Computed values

compound	system	method	result
(101) surface of α-cristobalite SiO₂ with a single-silanol density of 4.9 nm⁻²	etch step (*O)3SiF + HF(g) → (*O)2SiF2 + *OH (HF breaking the Si-O back bond; biaxially strained by -4%), A_cell = 1.50 nm²	r²SCAN+rVV10	E_HOMO (slab, before reaction, vs. vacuum) -8.29 eV; vacuum-aligned LUMO level of the starting slab -1.46 eV; change in outward dipole moment per cell from the initial surface to the transition state -0.09 e Å
β-Si₃N₄(0001) with surface Si-H and NH densities of 6.0 and 6.0 nm⁻²	etch step (*N)2(*NH)SiH + HF(g) + HF(g) → (*N)2SiHF···*NH2 + HF(g) (HF adding across the Si-N back bond (to *NH), with a second HF as the proton's relay), A_cell = 1.50 nm²	r²SCAN+rVV10	E_HOMO (slab, before reaction, vs. vacuum) -5.15 eV; vacuum-aligned LUMO level of the starting slab -0.63 eV; change in outward dipole moment per cell from the initial surface to the transition state -0.67 e Å
hydroxylated α-Al₂O₃(0001) with 15.3 bridging OH per nm²	reaction O-H* + SnMe4 → O-SnMe3* + CH4 (first ligand exchange), A_cell = 1.37 nm²	r²SCAN+rVV10	pre-reaction HOMO level of the slab relative to E_vac -5.57 eV; E_LUMO − E_vac of the slab before reaction -0.60 eV; change in outward dipole moment per cell from the initial surface to the transition state -0.22 e Å